Simulation summary

Q: What does DFT (PBE) give for a 2D form of InAsS4 (in-plane ε_xx = ε_yy = +4%)?
A: The average nearest-neighbor distance is 2.482 angstrom, the thickness d from the bottommost to the topmost atom is 2.837 angstrom, the minimum first-shell coordination distance d_min of As is 2.413 angstrom and the d_max from As to its first coordination shell is 2.508 angstrom.

Task: estimate the PET-OMat-S (machine-learned potential) result for ordered CoNiSi0.5Ge0.5 in P3m1.
Answer: formation energy from the elements -0.31 eV per atom

Q: What does DFT (PBE) give for AuLiB2C2 in P-3m1 (at the lattice parameters of LiAgB2C2)?
A: The average nearest-neighbor distance is 1.910 angstrom and the Au-site bond length averaged over the 18 nearest neighbours is 2.834 angstrom.

Task: estimate the DFT (PBEsol) result for Mo3Ta2ZrC6 in P2/m.
Answer: volume per atom 10.8 Å3/atom

Task: estimate the revPBE result for AuSbTeSe in R3m.
Answer: formation energy from the elements 0.00 eV per atom

Q: What does MACE-MPA-0 (machine-learned potential) give for PbS2O5 in P21/c (remark: doubtful: it relaxed to a cell whose proportions differ from the given one's by over 8%; without LO-TO splitting)?
A: The highest optical phonon frequency at Γ is 1043 cm⁻¹.

Q: What does optB88-vdW give for a 2D form of SnPbO2 (in-plane uniaxial ε = +2%, ⊥ shortest lattice translation)?
A: The harmonic mean of the directional hole effective masses is 4.243 m_e.

Q: What does DFT (PBEsol) give for hafnium silicate in P21 (under biaxial strain of -3% in the (001) plane, other dimensions fixed) (remark: doubtful)?
A: The harmonic mean of the directional hole effective masses is 4.009 m_e.

Experimentally, unstrained ZnS (8H, P63mc) has a band gap of 3.83 eV.
Q: What does HSE06@PBE give for 8H-ZnS in P63mc (-3% biaxial strain in the (0001) plane)?
A: The calculated lowest direct bandgap is 3.214 eV.

Task: estimate the DFT (r2SCAN) result for tungsten trioxide in P-421m (remark: doubtful).
Answer: average nearest-neighbor distance 1.783 angstrom and minimum nearest-neighbour distance for W 1.759 angstrom

Q: What does PBE+D3(BJ) give for TiSnTe4 in P-3m1?
A: The density of states within about 0.4 eV of the Fermi energy is 0.582 states/eV per atom.

Measurements on ScAlO3 (perovskite, Pnma) find a shear modulus of 140 GPa (isotropic aggregate value).
Q: What does MACE-MPA-0 (machine-learned potential) give for scandium aluminate in R3c?
A: The G_Hill is 102.8 GPa, the Young's modulus E in the Hill approximation is 259.0 GPa, the stiffness matrix element C11 is 367.7 GPa, the stiffness matrix element C12 is 159.9 GPa, the stiffness matrix element C13 is 91.53 GPa and the stiffness matrix element C33 is 249.1 GPa.

Task: estimate the DFT (r2SCAN) result for a 2D form of SnTiS2Se2 (remark: doubtful).
Answer: work function φ 6.23 eV

Q: What does PBE+U give for Na2NiSe2O6 in R-3m?
A: The lattice parameter along the a axis is 5.496 angstrom and the lattice constant c is 17.16 angstrom.

Q: What does DFT (LDA) give for CrWGe2Si2 in Amm2 (under biaxial strain of -1% in the (100) plane) (remark: doubtful)?
A: The density of states within about 0.2 eV of the Fermi energy is 0.149 states/eV per atom.

Q: What does DFT (r2SCAN) give for In3Ni in P63/mmc?
A: The density of states within about 0.2 eV of the Fermi energy is 0.425 states/eV per atom.